DFT results

At the r2SCAN+rVV10 level, the reaction O-H* + V(NEtMe)4 → O-V(NEtMe)3* + HNEtMe (first ligand exchange) on α-cristobalite SiO2(101) with 4.9 single silanols per nm² (1.63 nm² cell) (remark: the saddle covers only a later part of the step) shows a R(H-N) in the transition-state geometry, new bond of 1.04 Å, a R(V-O) in the transition-state geometry, new bond of 2.78 Å, a TS bond length of the O–H bond that is cleaved of 1.75 Å, a TS bond length of the V–N bond that is cleaved of 2.10 Å and a lower bound on the magnitude of the imaginary frequency at the transition state of 47 1/cm.